crystal & system & functional & result \\
\hline
gaseous SiMe3(dmae) & name: (2-dimethylaminoethoxy)trimethylsilane & ωB97X-D3(BJ) & largest C–Si–N bond angle 167 °; narrowest C–Si–O angle 105 °; largest C–Si–O bond angle 112 °; angle N-Si-O 63 ° \\
gaseous SiMe3(NEt2)⁺ & doublet, cation of: (diethylamino)trimethylsilane & ωB97X-D3(BJ) & largest C–Si–N bond angle 106 ° \\